compound & system & functional & remark & result \\
\hline
polar orthorhombic (Pca21) Hf0.5Zr0.5O2 & (001) film at -1% biaxial strain, one quasi-random Hf16Zr16O64 cell, lowest unconstrained path found for polarization reversal in 32 formula units & r2SCAN+rVV10 & - & saddle-point volume per cation site 33.10 Å^3; computed band gap E_g (at the transition state) 4.67 eV \\
gas-phase insertion reaction of SiH2 with MoOCl4 giving MoO(SiH2Cl)Cl3 & - & r2SCAN-D4//ωB97X-D3(BJ) & the same calculation in ωB97M-V missed its lab check on transition metals' reaction enthalpies; a species has a lower, rearranged form & enthalpy change of the reaction at 298 K -287.4 kJ/mol \\
SrTiO3 (perovskite, 8 f.u. cell, 2 La in place of Sr, 2 Sc in place of Ti) & one SQS supercell, zero stress, Cc symmetry, a_pc ≤ b_pc ≤ c_pc & GGA-PBEsol & not checked against measurements; the cell is polar, so this may be a frozen ferroelectric's response; its symmetry isn't settled; omits the quantum motion that keeps real SrTiO3 non-polar; includes local shifts around the defects & polarization estimated from nominal ionic charges 19.4 μC/cm2 \\
water-solvated [WO2(H2PO4)(OH)(H2O)2] complex & distorted octahedral, singlet, ligand bound by 1 phosphoryl O, protonated at phosphoryl O ×2; ligand, in any protonation state: phosphate & B3LYP-D4/C-PCM with no outer waters & - & largest harmonic wavenumber 3816 cm^-1 \\